First-principles data

optB88-vdW//rev-vdW-DF2 predicts that the CH2C(CH2)CHO/Ru(0001) adsorption system (remark: the same calculation in rev-vdW-DF2 missed its lab check) has a formation energy relative to CH4(g), H2O(g) and H2(g) of 2.91 eV.

r2SCAN gives substitutional Cl on the O site in amorphous Ga-Zn-O (Ga:Zn = 5:1) (at an O site originally bonded to Ga at 1.90 Å, Ga at 1.92 Å, Zn at 2.01 Å, Zn at 2.12 Å, Fermi level at the conduction band minimum, against ½Cl2 and ½O2) (remark: a learned potential made the glass; not checked against measurements; one site in one model) an E_f (q = +1) of 2.99 eV and an E_f (q = -1) of 3.79 eV.

r2SCAN+rVV10//rev-vdW-DF2 predicts that CH3CC(ads) on NiSi(111) with Ni/Si termination (remark: the same calculation in rev-vdW-DF2 missed its lab check) has a formation energy w.r.t. CH4(g) + H2(g) of 3.73 eV.

optB88-vdW//rev-vdW-DF2 predicts that SiF3 adsorbed on Si/Ti-terminated C54-TiSi2(131) (axes a < b < c) (remark: the same calculation in rev-vdW-DF2 missed its lab check) has a formation energy relative to HF(g), SiH4(g) and H2(g) of -5.27 eV.

rev-vdW-DF2 gives CH3CO adsorbed on Cu(111) (remark: this method missed its lab check) a formation energy relative to CH4(g), H2O(g) and H2(g) of 2.62 eV.

r2SCAN+rVV10//rev-vdW-DF2 gives NH2 adsorbed on Mo(110) with a precoverage of 1.8 CH2CHCH2 nm⁻² (1.12 nm² cell) (remark: the same calculation in rev-vdW-DF2 missed its lab check on clean surfaces) a formation energy w.r.t. NH3(g) + H2(g) of -1.28 eV and a change in E_ads with respect to the pristine surface (positive = less strongly bound) of 0.02 eV.

r2SCAN gives V_O near the a-HfO2/a-InGaZnO4 interface (1.4 Å into the amorphous InGaZnO4 from interface 1, at a site bonded to 1 Ga + 2 Zn, Fermi level at the VBM of amorphous InGaZnO4, against O2 molecules) (remark: one site in one model; includes a wider rearrangement of the stack; not converged with the cell's size; a lower structure may be missing; not checked against measurements) an E_f (q = +2) of -2.13 eV.

r2SCAN gives N on O's site in amorphous InGaZnO4 of low density (5.24 g/cm³) (at an O site originally bonded to Ga at 1.81 Å, Ga at 1.86 Å, Zn at 2.00 Å, Fermi level at the conduction band minimum, against ½N2 and ½O2) (remark: a learned potential made the glass; not checked against measurements, and a related check on crystals missed; one site in one model; includes a lasting rearrangement of the glass) an E_f (q = +1) of 5.86 eV.

HISS gives a C vacancy near the interface of SiO2 on 4H-SiC(11-20) (3.8 Å into the 4H-SiC from interface 1, at a site bonded to 4 Si, Fermi level at the VBM of 4H-SiC, against graphite) (remark: one site in one model; not checked against measurements) an E_f (q = +2) of 1.50 eV, an E_f (q = +1) of 3.32 eV, an E_f (q = 0) of 5.31 eV, an E_f (q = -1) of 8.56 eV and an E_f (q = -2) of 11.81 eV.

HSE06 (relaxed in HSE06) gives a substitutional fluorine impurity (F_O) in amorphous In-Ga-Zn-O of composition In:Ga:Zn = 5:1:3 (mean over sites, Fermi level at the conduction band minimum, against ½F2 and ½O2) (remark: a learned potential made the glass; not checked against measurements; some sites trap no further electrons; some of its traps are shallow in r2SCAN, and may ionise in a larger cell) an E_f (q = -1) of 0.84 eV.

r2SCAN+rVV10//rev-vdW-DF2 gives OH adsorbed at the (011) face of IrSi with Si termination (axis convention b < a < c) (remark: the same calculation in rev-vdW-DF2 missed its lab check) a formation energy w.r.t. H2O(g) + H2(g) of -1.43 eV.

rev-vdW-DF2 predicts that Ir(cyclo[CH2CHCHCHCHCH])(EtCp) adsorbed on Ir(111) (remark: this method missed its lab check) has a formation energy relative to Ir(s), CH4(g) and H2(g) of 10.73 eV.

HISS predicts that interstitial H near the interface of GeO2 on Ge(001) (4.2 Å into the Ge from interface 1, bonded to 2 Ge at charge +1, bonded to 1 Ge at charge -1, Fermi level at the VBM of Ge, against H2 molecules) (remark: one site in one model; not checked against measurements) has an E_f (q = +1) of 1.04 eV and an E_f (q = 0) of 1.62 eV.

r2SCAN predicts that molecular O2 at an interstitial site in a-In-Zn-O (In:Zn atomic ratio 1:3) (at a site beside a void where it rests at charge -1 as a superoxide ion, with O bonded to Zn at 2.15 Å, Zn at 2.31 Å, and O bonded to Zn at 2.06 Å, Zn at 2.21 Å, Fermi level at the conduction band minimum, against O2 gas) (remark: a learned potential made the glass; not checked against measurements, and a related check on crystals missed; without dispersion; one site in one model; in a larger cell the conduction band may take its electrons) has an E_f (q = -2) of 0.22 eV.

RPBE predicts that the Al adatom on fcc Al(110) (in a larger cell of 160 sites, ideal cut) (remark: not checked against measurements; this ideal face wouldn't be stable in equilibrium) has an E^f with respect to bulk of 0.14 eV.

RPBE//rev-vdW-DF2 predicts that atomic H adsorbed on Co/Si-terminated CoSi(100) precovered with 20.5 Co per nm² (1.17 nm² cell) (remark: the same calculation in rev-vdW-DF2 missed its lab check on clean surfaces) has a ΔE_f (vs. H2(g)) of -0.45 eV and a change in E_ads with respect to the pristine surface (positive = less strongly bound) of -0.33 eV.

RPBE//rev-vdW-DF2 predicts that adsorbed CHCHNH2 on Si-terminated NiSi2(111) (remark: the same calculation in rev-vdW-DF2 missed its lab check) has a formation energy relative to CH4(g), NH3(g) and H2(g) of 2.91 eV.

HSE06 (relaxed in HSE06) predicts that one added water molecule (whole or as two hydroxyls) in amorphous In-Ga-Zn oxide (In:Ga:Zn = 1:1:4) (mean over sites beside voids, Fermi level at the conduction band minimum, against water vapour) (remark: a learned potential made the glass; not checked against measurements, and a related check on crystals missed; without dispersion) has a formation energy (charge 0, as two hydroxyls) of -0.99 eV and a formation energy (charge 0, as a whole molecule) of -0.31 eV.

optB88-vdW//rev-vdW-DF2 gives CF3 on N-precovered Rh(111) (4.0 N/nm²) (1.01 nm² cell) (remark: the same calculation in rev-vdW-DF2 missed its lab check on clean surfaces) a formation energy relative to HF(g), CH4(g) and H2(g) of 2.08 eV and a change in E_ads with respect to the pristine surface (positive = less strongly bound) of 0.12 eV.

rev-vdW-DF2 gives CoCp adsorbed on Co/Si-terminated CoSi2(110) (remark: this method missed its lab check) a formation energy relative to Co(s), CH4(g) and H2(g) of 4.14 eV.

DD-PBE0 gives F on O's site in amorphous In-Ga oxide (In:Ga = 1:2) (at an O site originally bonded to Ga at 1.86 Å, Ga at 1.87 Å, Ga at 2.06 Å, Fermi level at the conduction band minimum, against ½F2 and ½O2) (remark: a learned potential made the glass; not checked against measurements; one site in one model) an E_f (q = +1) of -0.28 eV.

r2SCAN gives interstitial H near the interface of Al2O3 on As-terminated In0.5Ga0.5As(001) (0.3 Å into the amorphous Al2O3 from interface 2, the lower As-terminated (001) face of In0.5Ga0.5As against Al2O3, bonded to 1 O at charge +1, bonded to 2 Al at charge -1, Fermi level at the VBM of In0.5Ga0.5As, against H2 molecules) (remark: one site in one model; its depth differs with its charge; not checked against measurements) an E_f (q = -1) of 0.92 eV.

rev-vdW-DF2 predicts that the CN/Pt(111) adsorption system (remark: this method missed its lab check) has a formation energy relative to CH4(g), NH3(g) and H2(g) of 2.64 eV.

optB88-vdW//rev-vdW-DF2 gives Al(Me-amd)(CH3) adsorbed on Al/Rh-terminated RhAl(110) (Me-amd: N,N'-dimethylacetamidinate) (remark: the same calculation in rev-vdW-DF2 missed its lab check) a formation energy w.r.t. Al(s) + CH4(g) + NH3(g) + H2(g) of 1.75 eV.